Calculated properties

| Crystal | Space group | Functional | Result |
|---|---|---|---|
| Ca1 Co2 Si2 | P4/nmm | r2SCAN | √⟨v_F²⟩ 3.76 10⁵ m/s; Drude plasma frequency for E ∥ a 4.33 eV; plasma energy along the b direction 4.33 eV; intraband plasma frequency for c-axis polarisation 2.33 eV |
| CoNiAl2 | Fm-3m | r2SCAN | √⟨v_F²⟩ 9.13 10⁵ m/s |
| Sc2CuAl3 | R-3m | r2SCAN | √⟨v_F²⟩ 4.82 10⁵ m/s; Drude plasma frequency for E ∥ a 4.64 eV; plasma energy along the b direction 4.64 eV; intraband plasma frequency for c-axis polarisation 5.10 eV |
| Co1 Fe1 Ti1 | Imma | r2SCAN | √⟨v_F²⟩ 2.70 10⁵ m/s; Drude plasma frequency for E ∥ a 3.78 eV; plasma energy along the b direction 3.73 eV; intraband plasma frequency for c-axis polarisation 3.54 eV |
| La1 Ni2 Rh3 | P6/mmm | r2SCAN | √⟨v_F²⟩ 3.79 10⁵ m/s; Drude plasma frequency for E ∥ a 4.84 eV; plasma energy along the b direction 4.84 eV; intraband plasma frequency for c-axis polarisation 4.33 eV |
| Ti2Co3Si | P63/mmc | r2SCAN | √⟨v_F²⟩ 2.25 10⁵ m/s; Drude plasma frequency for E ∥ a 2.77 eV; plasma energy along the b direction 2.77 eV; intraband plasma frequency for c-axis polarisation 3.92 eV |
| ordered Fe$_2$Ga$_{0.5}$Al$_{2.5}$ | Pmmm | r2SCAN | √⟨v_F²⟩ 2.57 10⁵ m/s; Drude plasma frequency for E ∥ a 2.02 eV; plasma energy along the b direction 2.75 eV; intraband plasma frequency for c-axis polarisation 1.75 eV |
| Co3 Fe2 Mn1 | P-3m1 | r2SCAN | √⟨v_F²⟩ 7.57 10⁵ m/s; Drude plasma frequency for E ∥ a 4.16 eV; plasma energy along the b direction 4.16 eV; intraband plasma frequency for c-axis polarisation 4.77 eV |
| Ni13 Si3 | Im-3m | r2SCAN | √⟨v_F²⟩ 2.25 10⁵ m/s; Drude plasma frequency for E ∥ a 3.34 eV; plasma energy along the b direction 3.34 eV; intraband plasma frequency for c-axis polarisation 3.34 eV |
| RhSi | Pnma | r2SCAN | √⟨v_F²⟩ 3.52 10⁵ m/s; Drude plasma frequency for E ∥ a 1.24 eV; plasma energy along the b direction 3.45 eV; intraband plasma frequency for c-axis polarisation 2.32 eV |
| ZrMnNi4 | F-43m | r2SCAN | √⟨v_F²⟩ 3.00 10⁵ m/s; Drude plasma frequency for E ∥ a 3.25 eV; plasma energy along the b direction 3.25 eV; intraband plasma frequency for c-axis polarisation 3.25 eV |
| Al1 Co1 Ga2 | Cmcm | r2SCAN | √⟨v_F²⟩ 5.12 10⁵ m/s; Drude plasma frequency for E ∥ a 3.56 eV; plasma energy along the b direction 3.70 eV; intraband plasma frequency for c-axis polarisation 3.49 eV |
| Ni6 Si2 Zr3 | Im-3m | r2SCAN | √⟨v_F²⟩ 1.84 10⁵ m/s; Drude plasma frequency for E ∥ a 2.28 eV; plasma energy along the b direction 2.28 eV; intraband plasma frequency for c-axis polarisation 2.28 eV |
| Al1 Co2 W1 | Fm-3m | r2SCAN | √⟨v_F²⟩ 4.24 10⁵ m/s; Drude plasma frequency for E ∥ a 3.97 eV; plasma energy along the b direction 3.97 eV; intraband plasma frequency for c-axis polarisation 3.97 eV |
| Al4 Co3 Ru1 | R-3m | r2SCAN | √⟨v_F²⟩ 6.61 10⁵ m/s; Drude plasma frequency for E ∥ a 4.63 eV; plasma energy along the b direction 4.63 eV; intraband plasma frequency for c-axis polarisation 3.99 eV |
| Al2 Be1 Co3 | P-3m1 | r2SCAN | √⟨v_F²⟩ 6.23 10⁵ m/s; Drude plasma frequency for E ∥ a 5.10 eV; plasma energy along the b direction 5.10 eV; intraband plasma frequency for c-axis polarisation 4.94 eV |
| Al2 Co3 Si1 | P-3m1 | r2SCAN | √⟨v_F²⟩ 6.29 10⁵ m/s; Drude plasma frequency for E ∥ a 5.48 eV; plasma energy along the b direction 5.48 eV; intraband plasma frequency for c-axis polarisation 5.36 eV |
| Al2 Co1 Re1 Ta2 | C2/m | r2SCAN | √⟨v_F²⟩ 3.41 10⁵ m/s; Drude plasma frequency for E ∥ a 3.61 eV; plasma energy along the b direction 3.60 eV; intraband plasma frequency for c-axis polarisation 3.76 eV |
| Co1 Fe2 | P-3m1 | r2SCAN | √⟨v_F²⟩ 6.11 10⁵ m/s; Drude plasma frequency for E ∥ a 6.03 eV; plasma energy along the b direction 6.03 eV; intraband plasma frequency for c-axis polarisation 6.08 eV |
| Co4 Fe3 Mn1 | R-3m | r2SCAN | √⟨v_F²⟩ 4.50 10⁵ m/s; Drude plasma frequency for E ∥ a 5.87 eV; plasma energy along the b direction 5.87 eV; intraband plasma frequency for c-axis polarisation 5.94 eV |
| Al1 Ni1 Sc1 | P-62m | r2SCAN | √⟨v_F²⟩ 3.86 10⁵ m/s |
| Al1 Fe1 Nb1 | Imma | r2SCAN | √⟨v_F²⟩ 1.92 10⁵ m/s; Drude plasma frequency for E ∥ a 1.84 eV; plasma energy along the b direction 2.18 eV; intraband plasma frequency for c-axis polarisation 2.03 eV |